Formula  Space group  System  Functional  Remark  ΔE_f [eV]
C8 Si7 Sn1  Pm  neutral vacant silicon site (Vac_Si) (site 7 of 7), 32-atom cell, chemical potentials of the pure elements  GGA-PBEsol  -  7.33
Ge1 Si11  P3m1  neutral interstitial germanium (Ge_i), Si-rich environment, 48 atoms per supercell  GGA-PBE  doubtful: it includes the strain energy of another functional's geometry  2.72